decomposition of surface-bound MoOCl4 to surface-bound MoCl4 and O on Mo(321) with 5.4 coadsorbed Al atoms per nm², simulation cell of 1.11 nm² in the surface plane
functional: rev-vdW-DF2
Mo-O distance in the transition state (breaking bond): 2.85 Å
magnitude of the transition state's imaginary frequency (rigid slab): 55 cm-1
net Bader charge on the adsorbate in the transition state: -2.95 e
zero-point correction to the forward barrier: -0.01 eV

Ga-Zn-O in the amorphous phase (Ga:Zn at. ratio 1:1), O atom (bonded to 3 Ga; 3.12 Å from the defect) at an O vacancy holding one H (charge -1; as H on metal; the missing O was bonded to 2 Ga and 1 Zn; nearest metals Zn at 1.7 Å, Ga at 1.9 Å, Zn at 2.5 Å, Zn at 3.0 Å and Ga at 3.1 Å)
functional: r²SCAN
remark: such values missed their lab check; a learned potential made the glass; metals trap two of the electrons; includes a lasting rearrangement of the glass
quadrupole coupling C_Q of ¹⁷O: 4.74 MHz
field-gradient asymmetry η: 0.27